| compound | system | theory | remark | result |
|---|---|---|---|---|
| amorphous HfO₂ with 6.7 OH per 100 Å² of surface | reaction O-[C4H12NSi]* + Hf(NEtMe)4 → O-Hf(NEtMe)3* + [C4H12NSi]NEtMe (Hf(NEtMe)4 = tetrakis(ethylmethylamido)hafnium) at a full inhibitor layer of bis(dimethylamino)dimethylsilane (bound by SiMe2(NMe2)2 + H* → SiC4H12N* + C2H7N; 1.7 per nm²), supercell area 1.19 nm², p_gas = 10 Pa | transition-state theory on r2SCAN+rVV10 | not checked against measurements; a higher saddle may lie on the way; from a constrained structure, not a true saddle; one patch of a glass that a learned potential made; other bonds change too; the true top may be higher; with estimated vibrations | log10 of the prefactor of the reaction from the adsorbed state in s⁻¹ at 250 °C 11.0; base-10 logarithm of the unimolecular rate constant from the adsorbed state in s⁻¹ at 250 °C -7.0 |
| bare Mo(110) | reaction MoO2(acac)2 → MoO2(acac)2* (between the inhibitors; MoO2(acac)2 = bis(acetylacetonato)dioxomolybdenum) at a full inhibitor layer of bis(dimethylamino)dimethylsilane (bound by SiMe2(NMe2)2 → SiC6H17N2* + ½ H2; 2.0 per nm²), 1.54 nm² cell, gas at 10 Pa | transition-state theory on r2SCAN+rVV10 | not checked against measurements; from a constrained structure, not a true saddle; the adsorbed precursor is ionized, so this holds only at about one per cell; the inhibitors move aside, over an unknown barrier; the top may be a constrained point on the way into the layer; with estimated vibrations | log10 of the prefactor of the reaction from the adsorbed state in s⁻¹ at 250 °C 12.1; base-10 logarithm of the unimolecular rate constant from the adsorbed state in s⁻¹ at 250 °C 0.8 |
| amorphous Al₂O₃ with 7.2 OH per 100 Å² of surface | reaction C3H9Si* + H2 → C3H10Si + H* at a full inhibitor layer of hexamethyldisilazane (bound by SiMe3(NHSiMe3) + H* → SiC3H9* + SiC3H11N; 2.7 per nm²), supercell area 1.11 nm², p_gas = 10 Pa | transition-state theory on r2SCAN+rVV10 | this method missed its lab check on layers' densities and losses; one patch of a glass that a learned potential made; the slab has a lower form; with estimated vibrations | log10 of the prefactor of the reaction from the adsorbed state in s⁻¹ at 250 °C 10.5; base-10 logarithm of the unimolecular rate constant from the adsorbed state in s⁻¹ at 250 °C -11.1 |
| hydroxylated m-ZrO₂(-111), bridging OH coverage 4.5 nm⁻² | reaction [C5H13O2Si]* + Ru(EtCp)2 → EtCp* + [C5H13O2Si]Ru(EtCp)* (Ru(EtCp)2 = bis(ethylcyclopentadienyl)ruthenium) at a full inhibitor layer of trimethoxy(propyl)silane (bound by Si(nPr)(OMe)3 + H* → SiC5H13O2* + CH4O; 2.3 per nm²), supercell area 1.33 nm², p_gas = 10 Pa | transition-state theory on r2SCAN+rVV10 | not checked against measurements; from a constrained structure, not a true saddle; with estimated vibrations | log10 of the prefactor of the reaction from the adsorbed state in s⁻¹ at 250 °C 12.5; base-10 logarithm of the unimolecular rate constant from the adsorbed state in s⁻¹ at 250 °C -37.6 |
| bare Ru(0001) slab | reaction Ta(NMe2)5 → Ta(NMe2)4* + NMe2* (Ta(NMe2)5 = pentakis(dimethylamido)tantalum) at a full inhibitor layer of butanethiol (bound by BuSH → C4H9S* + ½ H2; 5.7 per nm²), supercell area 1.57 nm², p_gas = 10 Pa | transition-state theory on r2SCAN+rVV10 | not checked against measurements; a surface atom is drawn up, over an unknown barrier; from a constrained structure, not a true saddle; the top may be a constrained point on the way into the layer; with estimated vibrations | log10 of the prefactor of the reaction from the adsorbed state in s⁻¹ at 250 °C 9.6; base-10 logarithm of the unimolecular rate constant from the adsorbed state in s⁻¹ at 250 °C -57.6 |
| amorphous SiO₂ with 4.1 OH per 100 Å² of surface | reaction O-[C5H13O2Si]* + Hf(NMe2)4 → O-Hf(NMe2)3* + [C5H13O2Si]NMe2 (Hf(NMe2)4 = tetrakis(dimethylamido)hafnium) at a full inhibitor layer of trimethoxy(propyl)silane (bound by Si(nPr)(OMe)3 + H* → SiC5H13O2* + CH4O; 2.8 per nm²), less one molecule per cell,, supercell area 1.45 nm², p_gas = 10 Pa | transition-state theory on r2SCAN+rVV10 | not checked against measurements; an unconfirmed saddle; one patch of a glass that a learned potential made; the slab has a lower form; with estimated vibrations | log10 of the prefactor of the reaction from the adsorbed state in s⁻¹ at 250 °C 10.9; base-10 logarithm of the unimolecular rate constant from the adsorbed state in s⁻¹ at 250 °C -8.9 |
| bare Cu(111) | reaction [I]* + HfCp(NMe2)3 → NMe2* + [I]Hf(C5H5)(NMe2)2 (HfCp(NMe2)3 = (cyclopentadienyl)tris(dimethylamido)hafnium) at a full inhibitor layer of iodoethane (bound by EtI → C2H5* + I*; 2.7 per nm²), 1.48 nm² cell, gas at 10 Pa | transition-state theory on r2SCAN+rVV10 | not checked against measurements; from a constrained structure, not a true saddle; with estimated vibrations | log10 of the prefactor of the reaction from the adsorbed state in s⁻¹ at 250 °C 12.7; base-10 logarithm of the unimolecular rate constant from the adsorbed state in s⁻¹ at 250 °C -4.9 |
| bare W(110) slab | reaction MoCl5 → MoCl4* + Cl* at a full inhibitor layer of acetylacetone (enol) (bound by Hacac → C5H7O2* + ½ H2; 2.7 per nm²), supercell area 1.48 nm², p_gas = 10 Pa | transition-state theory on r2SCAN+rVV10 | not checked against measurements; an unconfirmed saddle; other bonds change too; the inhibitors move aside, over an unknown barrier; with estimated vibrations | log10 of the prefactor of the reaction from the adsorbed state in s⁻¹ at 400 °C 13.2; base-10 logarithm of the unimolecular rate constant from the adsorbed state in s⁻¹ at 400 °C 9.1 |
| bare Pt(111) slab | reaction Hf(OtBu)4 → Hf(OtBu)3* + OtBu* (Hf(OtBu)4 = tetrakis(tert-butoxo)hafnium), supercell area 1.67 nm², p_gas = 10 Pa | transition-state theory on r2SCAN+rVV10 | this method missed its lab check on sticking probabilities; its electronic state is in doubt; the saddle may be that of another motion; with estimated vibrations | log10 of the prefactor of the reaction from the adsorbed state in s⁻¹ at 250 °C 13.9; base-10 logarithm of the unimolecular rate constant from the adsorbed state in s⁻¹ at 250 °C 5.2 |
| amorphous Si₃N₄ with surface densities of 4.3 NH₂ and 4.3 NH per nm² | reaction [CHO2]* + HfCl4 → Cl* + [CHO2]HfCl3 at a full inhibitor layer of HCOOH (bound by HCOOH + NH2* → CHO2* + NH3; 4.3 per nm²), supercell area 1.16 nm², p_gas = 10 Pa | transition-state theory on r2SCAN+rVV10 | not checked against measurements; its edge-sharing tetrahedra may be unusually reactive; one patch of a glass that a learned potential made; the slab has a lower form; with estimated vibrations | log10 of the prefactor of the reaction from the adsorbed state in s⁻¹ at 250 °C 11.8; base-10 logarithm of the unimolecular rate constant from the adsorbed state in s⁻¹ at 250 °C -9.6 |
| bare TiN(100) | reaction [C5H7O2]* + Mo(NtBu)2(NMe2)2 → NMe2* + [C5H7O2]Mo(NtBu)2(NMe2)* (Mo(NtBu)2(NMe2)2 = bis(tert-butylimido)bis(dimethylamido)molybdenum) at a full inhibitor layer of acetylacetone (enol) (bound by Hacac → C5H7O2* + ½ H2; 3.4 per nm²), less one molecule per cell,, 1.78 nm² cell, gas at 10 Pa | transition-state theory on r2SCAN+rVV10 | not checked against measurements; an unconfirmed saddle; with estimated vibrations | log10 of the prefactor of the reaction from the adsorbed state in s⁻¹ at 250 °C 8.6; base-10 logarithm of the unimolecular rate constant from the adsorbed state in s⁻¹ at 250 °C -18.6 |
| amorphous WO₃ surface bearing 4.1 OH groups per square nanometer, a model of the native oxide on W metal | reaction [C4H12NSi]H* + Ru(EtCp)2 → [C4H12NSi]Ru(EtCp)* + EtCpH (Ru(EtCp)2 = bis(ethylcyclopentadienyl)ruthenium) at a full inhibitor layer of bis(dimethylamino)dimethylsilane (bound by SiMe2(NMe2)2 + 2 H* → SiC4H13N* + C2H7N; 2.0 per nm²), less one molecule per cell,, supercell area 1.46 nm², p_gas = 10 Pa | transition-state theory on r2SCAN+rVV10 | not checked against measurements; one patch of a glass that a learned potential made; with estimated vibrations | log10 of the prefactor of the reaction from the adsorbed state in s⁻¹ at 250 °C 13.2; base-10 logarithm of the unimolecular rate constant from the adsorbed state in s⁻¹ at 250 °C -19.6 |